HfZrO4 (space group Pc), N on O's site next to Sc on Hf's site, polar orthorhombic phase, Hf and Zr in alternate (001) planes, charge +1, spin 1/2, on the O site with 2 Hf and 1 Zr at a mean 2.11 Å, about C1 symmetry, nucleus: Zr with 6 O at 2.04 to 2.24 Å and 1 N at 2.21 Å, 2.21 Å from the atom with the most spin by PBEsol on HSE06 geometries → ⁹¹Zr nuclear quadrupole coupling constant (NQCC) 25.8 MHz, spin-up minus spin-down electron count in the atom's Voronoi cell -0.007 electrons
monoclinic zirconium oxide (space group P2_1/c), nearest-neighbor Ca_Zr–Cl_O pair, charge 0, spin 1/2, on the O site with 3 Zr at a mean 2.09 Å, about C1 symmetry, nucleus: Zr with 7 O at 2.06 to 2.24 Å, 2.22 Å from the atom with the most spin by PBEsol on HSE06 geometries (remark: this charge is never the stable one) → ⁹¹Zr nuclear quadrupole coupling constant (NQCC) -27.3 MHz, spin-up minus spin-down electron count in the atom's Voronoi cell -0.007 electrons